Computed values

Within r2SCAN+rVV10, the reaction Si(OH)(OtBu)3 → C12H27O4Si* + H* (by O-H scission, and then H2O leaves to the gas; Si(OH)(OtBu)3 = tris(tert-butoxy)(hydroxy)silane) at a full inhibitor layer of (dimethylamino)trimethylsilane (bound by SiMe3(NMe2) + H* → SiC3H9* + C2H7N; 2.8 per nm²) on amorphous SiO2 surface with an OH density of 4.1 nm⁻² (lateral cell area: 1.45 nm²) (remark: an unconfirmed saddle; one patch of a glass that a learned potential made; the slab has a lower form) is found to have a partial charge of the reacting Si atom at the transition state from Bader analysis of 3.34 e and a partial charge of the reacting H atom at the transition state from Bader analysis of 0.58 e.